Simulation summary

WCoSr<sub>2</sub>O<sub>6</sub> (C2/m) by r²SCAN+U shifted to the HSE06 gap => long-wavelength limit of the optical refractive index n<sub>∞</sub> 2.15, ε<sub>∞</sub> 4.62, refractive index n (λ = 589 nm) 2.23, long-wavelength Δn 0.012, Δn(589 nm) 0.013, Abbe no. 19
TiCr<sub>2</sub>Li<sub>3</sub>O<sub>6</sub> (P-1) by r²SCAN+U => conduction-band effective mass 2.20 m0
VMnCoPt (Pmmm) by r²SCAN => shear modulus of elasticity 94.0 GPa, modulus of elasticity 236 GPa, Poisson's ratio σ 0.26, density ρ 11.2 g cm⁻³, B 161 GPa, universal anisotropy factor A<sub>U</sub> 1.0
Hf<sub>4</sub>C<sub>2</sub>BiP (P-6m2) by r²SCAN => shear modulus of elasticity 90.3 GPa, modulus of elasticity 227 GPa, Poisson's ratio σ 0.26, density ρ 12.2 g cm⁻³, B 155 GPa, universal anisotropy factor A<sub>U</sub> 0.00